Relaxed structures from a DFT study of interstitial Ga at the Frank partial of interstitial type in Si (Fd-3m)

They can include metastable forms and reference structures, such as a clean host or a free molecule. Learned potentials proposed many of the starting structures, and made any amorphous part.

The defect in the dipole's cell (GaSi624, charge -3), relaxed in r2SCAN:
625
Lattice="20.0514 -20.3168 -0.0005 20.2121 20.3168 -0.0013 0 0 15.3992" pbc="T T T"
Si 25.346 -12.417 0.019
Si 18.629 -9.759 0.019
Si 14.126 -9.103 0.005
Si 20.878 -9.029 0.038
Si 14.139 -6.722 0.043
Si 28.107 3.308 0.045
Si 25.581 6.806 0.026
Si 18.818 9.021 0.036
Si 21.068 9.77 0.014
Si 14.339 12.393 0.018
Si 25.361 -10.08 0.056
Si 27.65 -9.564 0.1
Si 27.645 -7.192 0.113
Si 20.905 -6.682 0.078
Si 29.923 -6.65 0.113
Si 23.182 -6.022 0.097
Si 16.374 -5.874 0.067
Si 29.93 -4.284 0.145
Si 23.224 -3.654 0.134
Si 16.394 -3.499 0.117
Si 11.811 -2.792 0.12
Si 18.671 -2.732 0.125
Si 21.068 2.746 0.121
Si 23.351 3.524 0.11
Si 16.472 3.605 0.136
Si 23.357 5.908 0.058
Si 16.515 5.979 0.097
Si 9.782 6.545 0.13
Si 18.795 6.669 0.075
Si 12.051 7.12 0.116
Si 12.05 9.496 0.097
Si 14.331 10.048 0.056
Si 25.508 -2.992 0.157
Si 18.723 -0.361 0.186
Si 20.996 0.373 0.183
Si 14.184 2.894 0.166
Si 9.76 4.153 0.175
Si 25.509 -0.588 0.296
Si 14.188 0.48 0.28
Si 11.927 -0.287 0.426
Si 29.299 1.336 0.447
Si 27.854 -0.47 0.505
Si 8.293 -1.333 1.47
Si 6.004 -1.134 1.596
Si 33.45 1.19 1.565
Si 35.733 -1.906 1.729
Si 33.598 -1.073 1.674
Si 5.941 1.126 1.651
Si 3.828 1.95 1.738
Si 37.766 1.983 1.734
Si 22.065 18.35 1.73
Si 19.914 19.16 1.749
Si 19.705 -19.145 1.75
Si 17.537 -15.989 1.841
Si 6.401 -4.758 1.841
Si 8.52 -3.624 1.844
Si 31.174 1.621 1.84
Si 22.131 16.008 1.834
Si 24.109 -16.07 1.869
Si 19.735 -15.207 1.856
Si 26.438 -13.268 1.944
Si 13.091 -13.105 1.889
Si 19.734 -12.875 1.9
Si 15.271 -12.174 1.901
Si 21.971 -12.159 1.92
Si 15.269 -9.823 1.934
Si 10.807 -9.525 1.899
Si 10.868 -7.158 1.893
Si 33.308 -4.735 1.889
Si 35.596 -4.221 1.863
Si 6.356 4.727 1.899
Si 33.36 4.901 1.88
Si 28.846 7.278 1.9
Si 22.22 9.031 1.942
Si 28.893 9.64 1.902
Si 24.447 9.894 1.921
Si 17.713 12.156 1.916
Si 24.453 12.253 1.885
Si 19.949 12.885 1.895
Si 26.637 13.234 1.867
Si 13.249 13.251 1.94
Si 19.934 15.219 1.852
Si 28.742 -10.47 2.03
Si 21.995 -9.826 1.961
Si 24.273 -9.215 1.985
Si 17.498 -8.996 1.951
Si 31.008 -7.55 2.036
Si 24.298 -6.858 2.021
Si 17.518 -6.636 1.99
Si 26.58 -6.258 2.044
Si 12.981 -5.993 1.975
Si 19.78 -5.88 2.007
Si 12.982 -3.567 2.037
Si 19.822 -3.516 2.047
Si 15.239 -2.719 2.05
Si 24.539 2.735 2.016
Si 19.912 3.528 2.042
Si 26.794 3.674 2.011
Si 31.224 3.913 1.989
Si 19.942 5.892 2.001
Si 26.734 6.09 1.961
Si 13.122 6.194 2.045
Si 22.205 6.666 1.981
Si 15.403 6.821 2.018
Si 8.694 7.473 2.041
Si 15.423 9.185 1.982
Si 17.699 9.818 1.958
Si 10.964 10.4 2.028
Si 26.626 -3.862 2.083
Si 22.11 -2.8 2.061
Si 22.141 -0.417 2.104
Si 17.587 0.427 2.121
Si 17.621 2.802 2.063
Si 10.8 3.149 2.135
Si 13.083 3.792 2.081
Si 28.951 -3.401 2.179
Si 15.321 -0.329 2.177
Si 24.408 0.327 2.169
Si 10.881 0.717 2.428
Si 28.864 -1.098 2.546
Si 8.822 -0.064 3.333
Si 5.022 -1.924 3.542
Si 30.791 0.016 3.465
Si 34.546 1.953 3.5
Si 32.506 -1.594 3.646
Si 2.864 -1.16 3.644
Si 36.785 -1.132 3.649
Si 36.716 1.185 3.631
Si 7.144 1.594 3.57
Si 20.731 -18.346 3.676
Si 2.82 1.153 3.66
Si 18.879 18.363 3.668
Si 20.815 -16.004 3.776
Si 23.035 -15.273 3.797
Si 16.463 -15.216 3.783
Si 23.066 -12.961 3.841
Si 16.415 -12.89 3.82
Si 18.63 -12.095 3.832
Si 11.947 -10.176 3.834
Si 7.592 -7.68 3.804
Si 9.718 -6.512 3.81
Si 5.193 -4.211 3.757
Si 9.745 -4.131 3.795
Si 32.242 -3.895 3.827
Si 7.445 3.875 3.82
Si 34.51 4.247 3.784
Si 32.11 7.788 3.817
Si 27.747 10.281 3.831
Si 21.067 12.113 3.823
Si 23.282 12.923 3.807
Si 16.616 12.964 3.834
Si 23.234 15.245 3.765
Si 16.63 15.283 3.786
Si 18.848 16.017 3.769
Si 25.349 -12.413 3.87
Si 25.367 -10.074 3.908
Si 18.637 -9.753 3.872
Si 14.105 -9.121 3.863
Si 20.887 -9.017 3.889
Si 14.133 -6.734 3.9
Si 20.918 -6.667 3.928
Si 23.196 -5.99 3.946
Si 16.368 -5.878 3.919
Si 27.953 2.859 3.924
Si 23.364 3.517 3.941
Si 29.919 4.323 3.867
Si 23.359 5.903 3.906
Si 16.516 5.979 3.945
Si 18.796 6.668 3.923
Si 29.965 6.674 3.853
Si 25.58 6.805 3.892
Si 18.818 9.02 3.884
Si 25.6 9.193 3.856
Si 21.068 9.769 3.864
Si 14.332 10.047 3.905
Si 14.34 12.393 3.866
Si 27.655 -9.555 3.952
Si 27.659 -7.18 3.969
Si 29.944 -6.667 4.006
Si 23.253 -3.616 3.982
Si 16.392 -3.501 3.969
Si 25.534 -2.907 4.001
Si 11.81 -2.79 3.973
Si 18.669 -2.732 3.975
Si 18.729 -0.361 4.036
Si 21.006 0.371 4.03
Si 21.076 2.745 3.963
Si 14.184 2.893 4.014
Si 16.473 3.605 3.985
Si 9.762 4.152 4.026
Si 9.783 6.544 3.981
Si 12.053 7.12 3.967
Si 12.052 9.495 3.951
Si 29.96 -4.307 4.08
Si 25.52 -0.492 4.105
Si 14.187 0.48 4.13
Si 11.926 -0.287 4.277
Ga 27.816 0.298 4.282
Si 8.289 -1.33 5.322
Si 6 -1.133 5.445
Si 33.631 1.164 5.447
Si 31.334 1.336 5.395
Si 33.733 -1.1 5.545
Si 5.939 1.127 5.499
Si 19.699 -19.145 5.589
Si 35.834 -1.942 5.598
Si 3.825 1.95 5.585
Si 37.759 1.984 5.566
Si 22.058 18.353 5.574
Si 19.904 19.159 5.592
Si 24.11 -16.07 5.718
Si 17.552 -15.989 5.697
Si 19.747 -15.205 5.71
Si 13.058 -13.182 5.73
Si 15.243 -12.21 5.746
Si 10.87 -7.161 5.746
Si 6.4 -4.753 5.694
Si 33.334 -4.744 5.748
Si 35.624 -4.246 5.72
Si 8.519 -3.621 5.697
Si 31.165 3.661 5.706
Si 6.357 4.727 5.748
Si 33.283 4.803 5.703
Si 24.452 12.254 5.739
Si 19.949 12.885 5.743
Si 26.634 13.239 5.724
Si 19.934 15.218 5.698
Si 22.129 16.012 5.681
Si 26.439 -13.267 5.793
Si 19.742 -12.872 5.751
Si 21.979 -12.152 5.77
Si 15.256 -9.85 5.782
Si 22.004 -9.817 5.81
Si 10.795 -9.526 5.756
Si 24.282 -9.198 5.833
Si 17.488 -9.008 5.799
Si 17.514 -6.645 5.839
Si 12.977 -5.991 5.827
Si 26.75 3.608 5.843
Si 26.725 6.045 5.821
Si 22.204 6.661 5.829
Si 28.803 7.282 5.775
Si 22.219 9.027 5.792
Si 15.425 9.184 5.832
Si 28.885 9.639 5.766
Si 17.7 9.818 5.806
Si 24.444 9.895 5.778
Si 17.713 12.156 5.762
Si 13.261 13.243 5.798
Si 28.746 -10.468 5.88
Si 31.022 -7.564 5.908
Si 24.309 -6.836 5.866
Si 26.592 -6.222 5.889
Si 19.778 -5.882 5.855
Si 26.631 -3.813 5.919
Si 12.982 -3.566 5.888
Si 19.819 -3.518 5.895
Si 22.107 -2.796 5.907
Si 15.237 -2.718 5.9
Si 24.498 2.728 5.882
Si 17.623 2.801 5.91
Si 19.915 3.526 5.887
Si 13.085 3.789 5.931
Si 19.941 5.891 5.85
Si 13.125 6.189 5.893
Si 15.405 6.82 5.868
Si 8.695 7.474 5.89
Si 10.971 10.389 5.89
Si 28.915 -3.194 5.994
Si 22.131 -0.418 5.971
Si 15.321 -0.329 6.026
Si 24.394 0.328 5.998
Si 17.585 0.427 5.968
Si 10.801 3.148 5.985
Si 28.85 -0.758 6.292
Si 10.881 0.717 6.279
Si 8.82 -0.061 7.183
Si 30.851 0.059 7.248
Si 5.014 -1.919 7.391
Si 7.138 1.594 7.421
Si 34.627 1.951 7.393
Si 20.725 -18.346 7.521
Si 32.536 -1.584 7.464
Si 2.853 -1.159 7.494
Si 36.827 -1.138 7.524
Si 2.814 1.153 7.507
Si 36.779 1.179 7.497
Si 18.912 18.357 7.536
Si 20.823 -16.004 7.627
Si 23.041 -15.272 7.647
Si 16.449 -15.216 7.621
Si 5.189 -4.205 7.606
Si 9.75 -4.13 7.644
Si 29.945 4.187 7.649
Si 34.492 4.245 7.612
Si 16.646 15.27 7.646
Si 23.231 15.251 7.613
Si 18.86 16.012 7.624
Si 23.071 -12.959 7.69
Si 16.413 -12.892 7.662
Si 25.353 -12.408 7.718
Si 18.629 -12.094 7.677
Si 11.944 -10.202 7.673
Si 18.637 -9.753 7.719
Si 14.097 -9.133 7.707
Si 20.889 -9.014 7.737
Si 7.595 -7.678 7.657
Si 14.131 -6.742 7.745
Si 9.716 -6.509 7.658
Si 32.248 -3.879 7.667
Si 7.443 3.874 7.669
Si 29.974 6.578 7.658
Si 25.571 6.783 7.74
Si 32.095 7.753 7.652
Si 18.817 9.02 7.734
Si 25.601 9.179 7.705
Si 21.066 9.768 7.713
Si 27.737 10.284 7.684
Si 21.065 12.113 7.672
Si 14.349 12.387 7.721
Si 23.276 12.93 7.654
Si 16.625 12.954 7.69
Si 25.372 -10.066 7.754
Si 27.659 -9.544 7.797
Si 27.66 -7.163 7.809
Si 20.919 -6.664 7.775
Si 29.931 -6.601 7.828
Si 23.2 -5.984 7.792
Si 16.364 -5.883 7.767
Si 23.246 -3.608 7.83
Si 16.389 -3.505 7.816
Si 11.81 -2.786 7.822
Si 18.664 -2.735 7.823
Si 21.059 2.742 7.82
Si 27.897 2.807 7.794
Si 23.337 3.514 7.802
Si 16.478 3.605 7.836
Si 23.347 5.897 7.762
Si 16.517 5.979 7.796
Si 9.783 6.541 7.829
Si 18.797 6.667 7.773
Si 12.055 7.107 7.818
Si 12.058 9.476 7.801
Si 14.335 10.042 7.757
Si 29.941 -4.206 7.869
Si 25.533 -2.904 7.851
Si 18.714 -0.365 7.888
Si 20.981 0.37 7.881
Si 14.189 2.894 7.866
Si 9.76 4.15 7.875
Si 25.523 -0.481 7.955
Si 14.191 0.482 7.981
Si 11.93 -0.285 8.127
Si 27.788 0.268 8.112
Si 8.286 -1.328 9.169
Si 31.376 1.373 9.167
Si 5.997 -1.132 9.294
Si 33.66 1.158 9.305
Si 33.716 -1.107 9.398
Si 5.931 1.127 9.351
Si 3.816 1.949 9.437
Si 37.789 1.985 9.434
Si 22.066 18.353 9.437
Si 19.722 -19.146 9.451
Si 17.549 -15.988 9.536
Si 6.397 -4.747 9.541
Si 8.518 -3.618 9.542
Si 35.824 -1.943 9.45
Si 31.175 3.672 9.548
Si 33.289 4.808 9.543
Si 22.133 16.011 9.535
Si 19.915 19.159 9.461
Si 24.109 -16.071 9.57
Si 19.745 -15.204 9.553
Si 26.438 -13.269 9.641
Si 13.06 -13.18 9.568
Si 19.742 -12.872 9.596
Si 15.243 -12.209 9.588
Si 21.979 -12.153 9.617
Si 15.256 -9.85 9.625
Si 10.794 -9.536 9.591
Si 17.487 -9.009 9.645
Si 10.873 -7.169 9.586
Si 33.33 -4.741 9.593
Si 35.623 -4.248 9.567
Si 6.356 4.726 9.597
Si 28.823 7.233 9.588
Si 22.216 9.028 9.643
Si 28.898 9.604 9.59
Si 24.437 9.903 9.614
Si 17.717 12.152 9.619
Si 24.449 12.26 9.581
Si 19.951 12.883 9.596
Si 13.258 13.246 9.643
Si 26.629 13.247 9.567
Si 19.94 15.216 9.553
Si 28.744 -10.47 9.723
Si 22.002 -9.818 9.657
Si 24.28 -9.2 9.68
Si 31.016 -7.561 9.716
Si 24.305 -6.838 9.713
Si 17.512 -6.647 9.686
Si 26.588 -6.23 9.736
Si 12.978 -5.993 9.671
Si 19.775 -5.885 9.702
Si 12.984 -3.568 9.735
Si 19.812 -3.522 9.743
Si 15.239 -2.718 9.749
Si 24.484 2.725 9.74
Si 19.915 3.526 9.747
Si 26.736 3.588 9.716
Si 19.939 5.891 9.704
Si 26.728 6.029 9.663
Si 13.125 6.186 9.746
Si 22.201 6.661 9.683
Si 15.405 6.819 9.719
Si 8.694 7.472 9.737
Si 15.426 9.182 9.684
Si 17.701 9.815 9.658
Si 10.968 10.391 9.718
Si 26.623 -3.823 9.764
Si 28.903 -3.185 9.816
Si 22.098 -2.803 9.756
Si 22.118 -0.425 9.809
Si 24.375 0.326 9.848
Si 17.586 0.427 9.825
Si 17.624 2.801 9.766
Si 10.8 3.148 9.835
Si 13.085 3.788 9.782
Si 15.322 -0.329 9.879
Si 28.792 -0.729 10.118
Si 10.88 0.718 10.127
Si 8.82 -0.062 11.03
Si 30.831 0.111 11.002
Si 5.021 -1.919 11.245
Si 32.482 -1.575 11.302
Si 7.139 1.595 11.268
Si 34.632 1.957 11.25
Si 20.725 -18.346 11.388
Si 2.862 -1.158 11.352
Si 36.801 -1.138 11.384
Si 2.815 1.154 11.367
Si 36.78 1.178 11.351
Si 18.892 18.358 11.393
Si 20.813 -16.005 11.477
Si 23.034 -15.275 11.496
Si 16.458 -15.213 11.465
Si 23.064 -12.964 11.539
Si 16.416 -12.89 11.505
Si 18.631 -12.096 11.524
Si 11.948 -10.193 11.512
Si 7.596 -7.682 11.489
Si 9.717 -6.509 11.495
Si 5.19 -4.206 11.458
Si 9.748 -4.13 11.487
Si 32.236 -3.881 11.51
Si 7.444 3.875 11.519
Si 29.96 4.197 11.499
Si 34.505 4.253 11.452
Si 29.985 6.588 11.496
Si 32.104 7.764 11.491
Si 25.597 9.199 11.536
Si 27.746 10.279 11.504
Si 21.067 12.113 11.525
Si 23.28 12.926 11.505
Si 16.621 12.957 11.541
Si 23.233 15.248 11.466
Si 16.642 15.273 11.497
Si 18.857 16.012 11.474
Si 25.347 -12.417 11.566
Si 25.362 -10.078 11.602
Si 18.635 -9.755 11.565
Si 27.651 -9.561 11.644
Si 14.102 -9.128 11.551
Si 20.885 -9.021 11.585
Si 14.134 -6.738 11.59
Si 20.912 -6.671 11.623
Si 29.927 -6.656 11.64
Si 23.19 -5.999 11.642
Si 16.368 -5.88 11.615
Si 23.355 5.903 11.612
Si 16.516 5.979 11.648
Si 18.795 6.669 11.626
Si 25.57 6.815 11.565
Si 18.817 9.021 11.588
Si 12.052 9.491 11.645
Si 21.066 9.77 11.564
Si 14.333 10.045 11.605
Si 14.343 12.39 11.569
Si 27.647 -7.188 11.653
Si 29.94 -4.29 11.652
Si 23.231 -3.624 11.678
Si 16.392 -3.503 11.666
Si 25.516 -2.941 11.702
Si 11.81 -2.788 11.668
Si 18.668 -2.734 11.674
Si 18.73 -0.363 11.741
Si 21.009 0.37 11.742
Si 21.073 2.744 11.679
Si 27.913 2.804 11.652
Si 14.185 2.893 11.716
Si 23.359 3.517 11.673
Si 16.473 3.605 11.687
Si 9.76 4.151 11.724
Si 9.782 6.543 11.678
Si 12.052 7.117 11.665
Si 25.469 -0.516 11.797
Si 14.187 0.48 11.83
Si 11.926 -0.286 11.975
Si 27.701 0.224 11.95
Si 31.36 1.41 12.946
Si 8.292 -1.331 13.019
Si 6.005 -1.132 13.146
Si 33.636 1.162 13.142
Si 5.94 1.127 13.202
Si 19.7 -19.144 13.311
Si 35.769 -1.932 13.305
Si 33.646 -1.101 13.256
Si 3.826 1.95 13.289
Si 37.759 1.984 13.302
Si 22.063 18.352 13.286
Si 19.911 19.16 13.31
Si 24.108 -16.069 13.419
Si 17.535 -15.989 13.391
Si 19.734 -15.209 13.406
Si 13.075 -13.158 13.407
Si 19.73 -12.879 13.448
Si 15.257 -12.2 13.433
Si 10.804 -9.523 13.433
Si 10.869 -7.157 13.429
Si 6.402 -4.756 13.389
Si 33.322 -4.738 13.439
Si 35.614 -4.242 13.414
Si 8.52 -3.623 13.391
Si 31.205 3.713 13.402
Si 6.355 4.727 13.447
Si 33.315 4.829 13.38
Si 28.847 7.271 13.426
Si 28.895 9.635 13.426
Si 24.453 12.255 13.432
Si 19.949 12.885 13.447
Si 26.637 13.235 13.412
Si 19.935 15.218 13.405
Si 22.13 16.01 13.386
Si 26.437 -13.268 13.492
Si 21.967 -12.167 13.468
Si 15.261 -9.841 13.472
Si 21.986 -9.836 13.508
Si 24.261 -9.231 13.53
Si 17.492 -9.005 13.494
Si 17.516 -6.642 13.535
Si 12.98 -5.991 13.517
Si 26.775 3.687 13.526
Si 26.732 6.1 13.485
Si 22.203 6.666 13.531
Si 22.219 9.031 13.491
Si 15.423 9.184 13.533
Si 17.698 9.819 13.51
Si 24.444 9.897 13.465
Si 17.713 12.157 13.47
Si 13.251 13.248 13.491
Si 28.741 -10.47 13.575
Si 31.008 -7.552 13.57
Si 24.273 -6.88 13.563
Si 26.549 -6.296 13.585
Si 19.779 -5.883 13.554
Si 26.573 -3.917 13.609
Si 12.982 -3.566 13.582
Si 19.819 -3.518 13.594
Si 28.868 -3.416 13.585
Si 22.109 -2.803 13.613
Si 15.239 -2.718 13.598
Si 24.533 2.736 13.611
Si 17.62 2.801 13.614
Si 19.911 3.528 13.594
Si 13.083 3.791 13.631
Si 19.94 5.892 13.552
Si 13.123 6.193 13.595
Si 15.403 6.821 13.569
Si 8.693 7.473 13.588
Si 10.964 10.398 13.57
Si 22.154 -0.419 13.678
Si 15.32 -0.329 13.725
Si 24.434 0.323 13.735
Si 17.584 0.427 13.669
Si 10.8 3.149 13.685
Si 28.689 -1.077 13.768
Si 10.881 0.717 13.977
Si 30.617 -0.081 14.509
Si 8.823 -0.064 14.882
Si 5.024 -1.924 15.093
Si 7.144 1.594 15.12
Si 34.555 1.962 15.111
Si 20.731 -18.346 15.233
Si 32.38 -1.56 15.155
Si 2.867 -1.16 15.197
Si 36.788 -1.132 15.221
Si 2.82 1.153 15.213
Si 36.721 1.183 15.213
Si 18.882 18.362 15.236
Si 20.813 -16.005 15.326
Si 23.034 -15.275 15.347
Si 16.442 -15.215 15.322
Si 7.596 -7.685 15.344
Si 5.193 -4.212 15.305
Si 9.747 -4.133 15.34
Si 34.478 4.26 15.317
Si 32.18 7.85 15.346
Si 23.234 15.246 15.314
Si 16.63 15.283 15.349
Si 18.848 16.016 15.324
Si 23.063 -12.964 15.39
Si 16.406 -12.889 15.362
Si 18.622 -12.1 15.377
Si 11.97 -10.132 15.365
Si 9.721 -6.515 15.35
Si 32.221 -3.881 15.351
Si 7.444 3.875 15.369
Si 30.143 4.468 15.379
Si 30.065 6.778 15.353
Si 25.602 9.194 15.393
Si 27.753 10.273 15.363
Si 21.067 12.113 15.374
Si 23.282 12.923 15.355
Si 16.616 12.965 15.391
